{"compound": "ordered InTe0.5S0.5", "space_group": "P21/m", "method": "DFT (LDA)", "remark": "doubtful: the gap is so narrow that the bands may be inverted", "effective mass of electrons [m0]": 0.24}
{"compound": "Mo3WS8", "space_group": "Imm2", "system": "+1.5% uniaxial strain along [001]", "method": "DFT (PBE)", "remark": "doubtful", "effective mass of electrons [m0]": 0.61}
{"compound": "ordered Sn0.5Ge0.5S", "space_group": "P21/m", "method": "PBE+SOC", "remark": "doubtful", "effective mass of electrons [m0]": 0.22}
{"compound": "scandium aluminum nitride ScAl5N6", "space_group": "P3m1", "method": "DFT (PBEsol)", "effective mass of electrons [m0]": 0.97}
{"compound": "AlLaO6SnTi", "space_group": "F-43m", "system": "uniaxial ε_[001] = -3.6%, ε⊥ = 0", "method": "DFT (PBEsol)", "effective mass of electrons [m0]": 1.25}
{"compound": "ordered In0.5Ga0.5S", "system": "two-dimensional crystal, strained +1% along both in-plane axes", "method": "DFT (r2SCAN)", "effective mass of electrons [m0]": 0.22}
{"compound": "In3Ga2AlP6", "space_group": "C222", "method": "DFT (PBEsol)", "effective mass of electrons [m0]": 0.11}
{"compound": "magnesium telluride MgTe3", "space_group": "P-421m", "method": "DFT (PBEsol)", "effective mass of electrons [m0]": 0.15}
{"compound": "Sr2HfZrO6", "space_group": "Pmm2", "system": "at 12 GPa", "method": "DFT (PBEsol)", "effective mass of electrons [m0]": 0.53}
{"compound": "SSeW", "system": "two-dimensional crystal, strained +1.6% along both in-plane axes", "method": "DFT (PBE)", "effective mass of electrons [m0]": 0.31}
{"compound": "NaBrF", "space_group": "I4/mmm", "method": "DFT (LDA)", "effective mass of electrons [m0]": 0.59}
{"compound": "ordered Mg0.5Zn0.5Se", "space_group": "Cm", "system": "-1.6% (100) biaxial strain", "method": "DFT (r2SCAN)", "effective mass of electrons [m0]": 0.18}
{"compound": "Pb2HfZrO6", "space_group": "P4mm", "system": "+2% biaxial strain in the (100) plane, other dimensions held", "method": "DFT (PBE)", "effective mass of electrons [m0]": 0.34}
{"compound": "lead cadmium bromide Pb2CdBr6", "space_group": "P3m1", "method": "DFT (LDA)", "effective mass of electrons [m0]": 0.32}
{"compound": "LiScF4", "space_group": "R-3m", "method": "DFT (LDA)", "remark": "doubtful", "effective mass of electrons [m0]": 6.74}
{"compound": "sodium copper oxide NaCuO", "space_group": "I4/mmm", "method": "DFT (PBEsol)", "effective mass of electrons [m0]": 0.61}